HSE06 hybrid DFT run on O vacancy near the interface of monoclinic ZrO₂(001) on amorphous SiO₂, z = 0.6 Å into a-SiO₂ (z = 0 at interface 2), bonding neighbors: 1 Si, 1 Zr (remark: one site in one model; a metastable level; not converged with the cell's size; this method missed its lab check; includes rebonding) finished: vertical trap level, charge +1 to +2, above the monoclinic ZrO₂ valence band edge = 0.63 eV, Franck-Condon shift in the final state of the +1 → +2 charge transition = 3.58 eV, mass-weighted displacement ΔQ between charge states +2 and +1 = 12.0 amu^½ Å